Calculated properties

## cubic Sr6ZrSe8 in Fm-3m, #225
DSH results
calculated band-gap energy: 3.55 eV

## CuBC4N4 in P-43m, +1.2% biaxial strain in the (111) plane
PET-OMAD-S (machine-learned potential) results
strain energy: 0.336 meV/atom
mean in-plane stress (negative in compression): 0.529 GPa

## tetragonal MgBeSe2 in I-42d, #122
DFT-LDA results
hole effective mass (harmonic mean over directions): 0.464 m0

## rhombohedral Cd4SSeTe2 in R3m, #160, -1% biaxial strain in the (0001) plane
HSE06 hybrid DFT results
calculated band-gap energy: 0.87 eV

## tetragonal SrMoF6 in I4/m, #87, +1% uniaxial strain along [110]
vdW-DF-C09 results
calculated band-gap energy: 0.00 eV

## orthorhombic Ta2Al in Fmmm, #69
PET-MAD-S 1.6 (machine-learned potential) results
heat of formation: -0.22 eV atom⁻¹
measured: Ta2Al (P42/mnm): formation enthalpy = -34.2 kJ/mol (298 K, Knudsen effusion mass spectrometry)

## trigonal NaLiMgSe2 in P3m1, #156
PBEsol on HSE06 bands + SOC results
300 K electron mobility averaged over x, y and z: 143.5 cm²/(V s)
mobility of electrons within the basal plane at T = 300 K: 152.1 cm²/(V s)
μn (∥ c, T = 300 K): 126.4 cm²/(V s)

## triclinic Ag2HgSnS2TeSe in P1, #1
r2SCAN meta-GGA results
mean interatomic distance between tellurium and its 4 nearest neighbouring atoms: 2.798 angstrom

## orthorhombic Ga2Al2PAs3 in Fmm2, #42
DFT-LDA results
heat of formation: -0.43 eV atom⁻¹

## monoclinic YSc2In3Te6 in C2/m, #12
r2SCAN meta-GGA results
heat of formation: -1.06 eV atom⁻¹

## orthorhombic Gd2MnNi2 in Immm, #71
MS-B86bl results
net magnetization: 2.28 μB/atom

## orthorhombic Na2CuAs in Cmcm, #63, +2% uniaxial strain along [001]
DFT-LDA results
remark: without LO-TO splitting
highest phonon wavenumber at q = 0 (without LO–TO splitting): 310 cm^-1